AlInSe3 (No. 148) by SevenNet-0 (machine-learned potential) -> elastic constant C11 85.60 GPa, elastic constant C12 67.81 GPa, elastic constant C13 37.46 GPa, elastic constant C33 68.06 GPa, elastic constant C44 -2.08 GPa
EuNb2O6 (P4/mmm) by DFT-PBEsol -> ΔEf -2.99 eV/atom
strontium titanium trioxide (No. 38), uniaxial strain ∥ [100]: +1.6% by GW (G0W0@PBE) (remark: doubtful: the cell may not be fully relaxed) -> calculated VBM–CBM gap 3.30 eV; vs lab value: unstrained SrTiO3 (Pm-3m): band gap = 3.2 eV (298 K)
Ti4V2CN (P-3m1) by DFT-r2SCAN -> volume per atom 13.0 A^3/atom
potassium trifluorostannate(II) (No. 221) by DFT-PBEsol -> elastic constant C44 6.33 GPa, ν (Hill average) 0.363, longitudinal sound velocity vl (polycrystalline) 4.295 km/s, polycrystalline shear wave velocity 1.991 km/s, Debye temperature from elastic constants 245.5 K
InN2Y (No. 139) by SevenNet-0 (machine-learned potential) -> arithmetic mean of the Voigt and Reuss shear moduli 77.70 GPa, isotropic Young's modulus in the Voigt–Reuss–Hill (VRH) scheme 198.9 GPa, maximum zone-centre vibrational frequency of the computational cell 504.4 1/cm, total-energy difference E − E(ordered P4/nmm) -5.971 meV/atom
N4Nb3Ta (No. 187), (0001)-plane biaxial strain: +1.5%, cell clamped out of plane by DFT-PBE -> ⟨dNN⟩ 2.253 angstrom, minimum distance from Ta to its nearest neighbors 2.251 angstrom, first-shell Ta bond distance (max.) 2.251 angstrom
GeO8SiW2 (No. 12) by HSEsol -> calculated VBM–CBM gap 0.00 eV